Simulation summary

Compound; Symmetry; Case; Functional; Remark; Result
alpha-quartz SiO2; P3221; C on O's site next to N on O's site, charge 0, spin 1/2, about C1 symmetry, nucleus: Si with 3 O at 1.61 to 1.63 Å and 1 N at 1.76 Å, 2.94 Å from the atom with the most spin; HSE; the isotropic part lacks core polarization; "²⁹Si A-tensor principal component of least magnitude -5.59 MHz; intermediate-magnitude principal value of the ²⁹Si hyperfine tensor -6.29 MHz; silicon-29 hyperfine interaction along the principal axis of strongest coupling -12.9 MHz"
amorphous Al2O3 with 7.2 OH per nm²; -; "reaction [C2H5O]* + MoO2Cl2 → Cl* + [C2H5O]MoO2Cl at a full inhibitor layer of ethanol (bound by EtOH + OH* → C2H5O* + H2O; 5.4 per nm²), 1.11 nm² cell"; r²SCAN+rVV10; "an unconfirmed saddle; one patch of a glass that a learned potential made; the slab has a lower form"; "reacting Mo···O separation at the transition state 1.88 angstrom; reacting Cl···Al separation at the transition state 2.93 angstrom; reacting Mo···Cl separation at the transition state 2.63 angstrom; reacting O···Al separation at the transition state 3.82 angstrom"
bare Mo(110); -; Ru atom (bonded to 7 C, and to 3 Mo of the surface) of intact adsorbed (benzene)(1,3-cyclohexadiene)ruthenium, coverage 0.89 per nm²; r²SCAN on r²SCAN+rVV10 geometries; partly dissociated, with a bond stretched by over 18%; "Bader atomic charge q(Ru) in the electronic ground state 0.29 e; net Bader charge of the core-ionized ruthenium atom, core-hole charge included -0.01 e; ΔN_Bader of the adsorbate (core-hole state minus ground state, overestimates charge transfer) 0.94"
amorphous HfO2 surface with an OH density of 6.7 nm⁻²; -; "reaction Hf(NMe2)4 → HfC8H24N4(H)* (in which the surface's O-H bond parts, with what it took from the surface in brackets; Hf(NMe2)4 = tetrakis(dimethylamido)hafnium) at a full inhibitor layer of butylamine (bound by BuNH2 + OH* → C4H10N* + H2O; 4.2 per nm²), 1.19 nm² cell"; r²SCAN+rVV10; "not checked against measurements; an unconfirmed saddle; one patch of a glass that a learned potential made"; "ETS − E(separated reactants) 0.16 eV; activation barrier from the adsorbed state 0.91 eV; ΔE‡ shift of the TS level by the inhibitor (inhibited − uninhibited, best site on each) 2.62 eV"
a-Al2O3/a-SiO2 interface with a nearby oxygen vacancy; -; 2.1 Å into the amorphous Al2O3 from interface 1, at a site bonded to 3 Al; TASK; "one site in one model; a metastable level in HSE06; the same calculation in HSE06 missed its lab check"; +1/0 trap level above the valence band edge of amorphous Al2O3 2.82 eV
low-density amorphous InGaZnO4 (5.53 g/cm³); -; "Zn atom (bonded to 5 O; 3.70 Å from the defect) at interstitial H (charge +1; as a hydroxyl; nearest metals Zn at 2.4 Å, Ga at 2.6 Å, Ga at 2.6 Å, In at 3.1 Å and Zn at 3.2 Å)"; LAK on r²SCAN geometries; "such values missed their lab check; a learned potential made the glass"; electric quadrupole interaction constant C_Q(⁶⁷Zn) -21.0 MHz
CH2CHCCH2O on Ru(10-11); -; -; rev-vdW-DF2; this method missed its lab check; formation energy referenced to gas-phase CH4, H2O and H2 2.32 eV
diamond cubic Si; Fd-3m; Re on Si's site, in its lowest form at each charge; HSE; -; "ΔEf (q = 0) at a hydrostatic volume change ΔV/V0 = -1.5% 18 meV; ΔEf (q = 0) at a hydrostatic volume change ΔV/V0 = +1.5% -17 meV; E_f(ε) − E_f(0) for charge state q = 0, biaxial strain ε = -2% in the (001) plane, most favorable orientation -27 meV; E_f(ε) − E_f(0) for charge state q = 0, biaxial strain ε = +2% in the (001) plane, most favorable orientation -68 meV; strain-induced shift in formation energy for the lowest-energy defect orientation, uniaxial stress along [110], -1% strain, q = 0 -5 meV; strain-induced shift in formation energy for the lowest-energy defect orientation, uniaxial stress along [110], +1% strain, q = 0 -14 meV"